First-principles data

Calculations on interstitial Mg in Cu2InGaTe2Se2 (space group C2) with the study of a defect (r²SCAN+rVV10, against HSE06's band edges) yield a formation energy of the defect with the Fermi level at mid-gap, under growth conditions that favour it of 2.32 eV and a formation energy of the interstitial with the Fermi level at midgap, referenced to the pure element of 0.26 eV.
With the study of a defect (r²SCAN, against HSE06's band edges), we obtain for interstitial H in zinc-blende InP (space group F-43m) a formation energy of the defect with the Fermi level at mid-gap, under growth conditions that favour it of 1.74 eV.
Calculations on thallium replacing zinc (Tl_Zn) in MgZn2Se3 (space group No. 9) with the study of a defect (r²SCAN, against HSE06's band edges) yield a formation energy of the defect with the Fermi level at mid-gap, under growth conditions that favour it of 0.61 eV.
Calculations on an interstitial palladium atom (Pd_i) in InS (space group No. 139) with the study of a defect (r²SCAN, against HSE06's band edges) yield a formation energy of the defect with the Fermi level at mid-gap, under growth conditions that favour it of 1.55 eV and a formation energy of the interstitial with the Fermi level at midgap, referenced to the pure element of 0.32 eV.
With the study of a defect (r²SCAN, against HSE06's band edges), we obtain for cobalt replacing scandium (Co_Sc) in La3Sc5O12 (space group No. 230) a formation energy of the defect with the Fermi level at mid-gap, under growth conditions that favour it of -0.27 eV.
With the study of a defect (r²SCAN+rVV10, against HSE06's band edges), we obtain for phosphorus replacing sulfur (P_S) in C2N2SeS2 (space group No. 62) a formation energy of the defect with the Fermi level at mid-gap, under growth conditions that favour it of 2.09 eV.
With the study of a defect (r²SCAN+rVV10, against HSE06's band edges, with one trapped carrier's self-interaction removed), we obtain for Ag on Pb's site in Pb2Ti3O8 (space group C2/m) a formation energy of the defect with the Fermi level at mid-gap, under growth conditions that favour it of 0.28 eV and an E_form (lowest-energy defect site, midgap E_F, growth conditions favouring the defect) of 0.28 eV.
With the study of a defect (r²SCAN, against HSE06's band edges), we obtain for interstitial Zn in Zn2GaO2N (space group Cmc21) a formation energy of the defect with the Fermi level at mid-gap, under growth conditions that favour it of 1.63 eV and a formation energy of the interstitial with the Fermi level at midgap, referenced to the pure element of 1.63 eV.
With the study of a defect (r²SCAN, against HSE06's band edges), we obtain for palladium replacing copper (Pd_Cu) in Cu3PSe2S2 (space group No. 31) a formation energy of the defect with the Fermi level at mid-gap, under growth conditions that favour it of 1.24 eV and an E_form (lowest-energy defect site, midgap E_F, growth conditions favouring the defect) of 1.24 eV.
Calculations on interstitial Co in Bi2ZrO5 (space group Pnma) with the study of a defect (r²SCAN, against HSE06's band edges) yield a formation energy of the defect with the Fermi level at mid-gap, under growth conditions that favour it of 1.85 eV and a formation energy of the interstitial with the Fermi level at midgap, referenced to the pure element of 1.52 eV.
Calculations on Ga on Si's site in monoclinic Cu2SiS3 (space group Cc) with the study of a defect (r²SCAN, against HSE06's band edges) yield a formation energy of the defect with the Fermi level at mid-gap, under growth conditions that favour it of -0.02 eV.
Calculations on gold replacing mercury (Au_Hg) in cinnabar (HgS) with the study of a defect (r²SCAN+rVV10, against HSE06's band edges, with one trapped carrier's self-interaction removed) yield a formation energy of the defect with the Fermi level at mid-gap, under growth conditions that favour it of 0.53 eV.
Calculations on carbon replacing phosphorus (C_P) in Cd2Ge2AsP3 (space group No. 5) with the study of a defect (r²SCAN, against HSE06's band edges) yield a formation energy of the defect with the Fermi level at mid-gap, under growth conditions that favour it of 2.26 eV and an E_form (lowest-energy defect site, midgap E_F, growth conditions favouring the defect) of 2.26 eV.
With the study of a defect (r²SCAN, against HSE06's band edges), we obtain for Au on Zn's site in Zn2Si2SbAs3 (space group C2) a formation energy of the defect with the Fermi level at mid-gap, under growth conditions that favour it of 0.88 eV and an E_form (lowest-energy defect site, midgap E_F, growth conditions favouring the defect) of 0.88 eV.
Calculations on indium replacing tin (In_Sn) in MgCdSn2As4 (space group No. 82) with the study of a defect (r²SCAN+rVV10, against HSE06's band edges) yield a formation energy of the defect with the Fermi level at mid-gap, under growth conditions that favour it of 0.54 eV.
With the study of a defect (r²SCAN+rVV10, against HSE06's band edges), we obtain for iron replacing aluminum (Fe_Al) in Al4Sb3As (space group No. 215) a formation energy of the defect with the Fermi level at mid-gap, under growth conditions that favour it of 1.53 eV.
With the study of a defect (r²SCAN+rVV10, against HSE06's band edges), we obtain for an interstitial oxygen atom (O_i) in AgCd2AlTe4 (space group No. 121) a formation energy of the defect with the Fermi level at mid-gap, under growth conditions that favour it of 3.05 eV and a formation energy of the interstitial with the Fermi level at midgap, referenced to the pure element of -1.59 eV.
With the study of a defect (r²SCAN+rVV10, against HSE06's band edges), we obtain for an interstitial silver atom (Ag_i) in TiS3 (space group No. 11) a formation energy of the defect with the Fermi level at mid-gap, under growth conditions that favour it of 1.18 eV and a formation energy of the interstitial with the Fermi level at midgap, referenced to the pure element of 1.07 eV.
Calculations on titanium replacing tin (Ti_Sn) in Sn3O4 (space group No. 14) with the study of a defect (r²SCAN+rVV10, against HSE06's band edges) yield a formation energy of the defect with the Fermi level at mid-gap, under growth conditions that favour it of 0.27 eV.
With the study of a defect (r²SCAN, against HSE06's band edges), we obtain for an interstitial cadmium atom (Cd_i) in 3R-CuAlO2 a formation energy of the defect with the Fermi level at mid-gap, under growth conditions that favour it of 5.65 eV and a formation energy of the interstitial with the Fermi level at midgap, referenced to the pure element of 4.89 eV.
Calculations on an interstitial zinc atom (Zn_i) in Cu2MgSiS4 (space group No. 31) with the study of a defect (r²SCAN, against HSE06's band edges) yield a formation energy of the defect with the Fermi level at mid-gap, under growth conditions that favour it of 3.98 eV and a formation energy of the interstitial with the Fermi level at midgap, referenced to the pure element of 2.83 eV.
Calculations on an interstitial fluorine atom (F_i) in SrZn2O3 (space group No. 71) with the study of a defect (r²SCAN, against HSE06's band edges) yield a formation energy of the defect with the Fermi level at mid-gap, under growth conditions that favour it of 1.74 eV and a formation energy of the interstitial with the Fermi level at midgap, referenced to the pure element of -2.16 eV.
With the study of a defect (r²SCAN+rVV10, against HSE06's band edges), we obtain for cobalt replacing silicon (Co_Si) in Ag2CdSiTeSe3 (space group No. 8) a formation energy of the defect with the Fermi level at mid-gap, under growth conditions that favour it of 0.92 eV.
With the study of a defect (r²SCAN, against HSE06's band edges), we obtain for Sn on P's site in LaP7 (space group P21/c) a formation energy of the defect with the Fermi level at mid-gap, under growth conditions that favour it of 0.96 eV.
Calculations on W on Mg's site in Mg3CdS4 (space group P-43m) with the study of a defect (r²SCAN, against HSE06's band edges) yield a formation energy of the defect with the Fermi level at mid-gap, under growth conditions that favour it of 2.95 eV.
With the study of a defect (r²SCAN, against HSE06's band edges), we obtain for an interstitial magnesium atom (Mg_i) in HfZrO4 (space group No. 115) a formation energy of the defect with the Fermi level at mid-gap, under growth conditions that favour it of 0.16 eV and a formation energy of the interstitial with the Fermi level at midgap, referenced to the pure element of -0.37 eV.
Calculations on an interstitial zinc atom (Zn_i) in Cd4Se3S (space group No. 31) with the study of a defect (r²SCAN, against HSE06's band edges, with one trapped carrier's self-interaction removed) yield a formation energy of the defect with the Fermi level at mid-gap, under growth conditions that favour it of 0.79 eV and a formation energy of the interstitial with the Fermi level at midgap, referenced to the pure element of 0.44 eV.
With the study of a defect (r²SCAN, against HSE06's band edges, with one trapped carrier's self-interaction removed), we obtain for interstitial Li in Ba4Ti3O10 (space group Fmm2) a formation energy of the defect with the Fermi level at mid-gap, under growth conditions that favour it of -0.17 eV and a formation energy of the interstitial with the Fermi level at midgap, referenced to the pure element of -0.58 eV.
Calculations on gallium replacing phosphorus (Ga_P) in MgP2 (space group No. 33) with the study of a defect (r²SCAN, against HSE06's band edges) yield a formation energy of the defect with the Fermi level at mid-gap, under growth conditions that favour it of 2.37 eV and an E_form (lowest-energy defect site, midgap E_F, growth conditions favouring the defect) of 2.37 eV.
Calculations on phosphorus replacing tellurium (P_Te) in MgCd4Te5 (space group No. 119) with the study of a defect (r²SCAN+rVV10, against HSE06's band edges, with one trapped carrier's self-interaction removed) yield a formation energy of the defect with the Fermi level at mid-gap, under growth conditions that favour it of 0.61 eV.
Calculations on an interstitial sulfur atom (S_i) in beta-Si3N4 (space group No. 176) with the study of a defect (r²SCAN, against HSE06's band edges) yield a formation energy of the defect with the Fermi level at mid-gap, under growth conditions that favour it of 4.68 eV and a formation energy of the interstitial with the Fermi level at midgap, referenced to the pure element of 4.35 eV.
Calculations on Ti on B's site in B4C (space group Cm) with the study of a defect (r²SCAN, against HSE06's band edges) yield a formation energy of the defect with the Fermi level at mid-gap, under growth conditions that favour it of 4.32 eV.